Computed values

compound & space group & system & theory & remark & calculated band gap [eV] & experiment \\
\hline
ordered Sn₀.₇₅Ge₀.₂₅Se & R3m & +1% uniaxial strain along [0001] & DFT (PBEsol) & - & 0.00 & - \\
Ca₂CdSb₂ & Cmc2₁ & - & DFT (PBEsol) & doubtful: the gap is so narrow that the bands may be crossed or inverted & 0.10 & - \\
C₂₀H₁₄MnO₁₀ & P1̄ & - & LDA+U & - & 1.11 & - \\
In4N2PSb & Amm2 & - & WC & - & 0.00 & - \\
Zr₄ZnCdN & P1̄ & on the lattice of Zr4ZnCdO & HSE06 hybrid DFT & - & 0.00 & - \\
C₂₀H₁₇N₃O₃ & P1 & at 4 GPa & MGGAC & - & 3.44 & - \\
TaGe₂ & Pnma & +1.5% uniaxial strain along [100], other dimensions held & HSE06 hybrid DFT & - & 0.00 & unstrained TaGe2 (C40, P6222): band gap = 0 eV (a metal, no gap) \\
Al₄MnCu & P4/mmm & on the lattice of Ti4MnCu & HSE06 hybrid DFT & - & 0.00 & - \\